Compound & Space group & Functional & Interband ε2 (3 eV) & Interband ε2 (5 eV) \\
\hline
orthorhombic RhGaGe & Ima2 & DFT-r2SCAN & 12 & 11 \\